Calculated properties

According to harmonic transition-state theory on RPBE//rev-vdW-DF2, splitting of chemisorbed Mo(CH2CHCCH2) into a molybdenum adatom and adsorbed CH2CHCCH2 on Mo(110) (remark: a bond is so stretched that an adsorbate may be little more than its pieces) has a log10(k1/s⁻¹), forward step, T = 200 °C of 10.3, a log10(k1/s⁻¹), forward step, T = 300 °C of 10.6 and a log10(k1/s⁻¹), forward step, T = 400 °C of 10.9. According to harmonic transition-state theory on RPBE//rev-vdW-DF2, dissociation of adsorbed cyclo[C(C(CH2)2)CH(O)CHC(CH)CHCH] into cyclo[C(C(CH2)2)CH(O)CHC(C)CHCH]* and H* on Ru(0001) has a log10(k1/s⁻¹), forward step, T = 200 °C of 10.2, a log10(k1/s⁻¹), forward step, T = 300 °C of 10.7, a log10(k1/s⁻¹), forward step, T = 400 °C of 11.1 and a log₁₀(k_−1/s⁻¹), reverse step, per site with θ = 1 for each reacting adsorbate, T = 300 °C of 8.0.